DFT results

With r2SCAN, we obtain for an O atom (of a hydroxyl; neighbours In at 2.09 Å (which has 5 O), In at 2.14 Å (6 O), In at 2.52 Å (7 O); H at 0.996 Å; 1.0 Å from the defect) at interstitial H (charge +1; as a hydroxyl; nearest metals Zn at 2.5 Å, In at 2.6 Å, In at 2.6 Å, In at 2.7 Å and Ga at 2.9 Å) in low-density non-crystalline InGaZnO4 (mass density 5.53 g/cm³) (remark: such values missed their lab check; a learned potential made the glass) a C_Q (e²qQ/h) of ¹⁷O of -4.06 MHz and a quadrupole asymmetry parameter η of 0.86.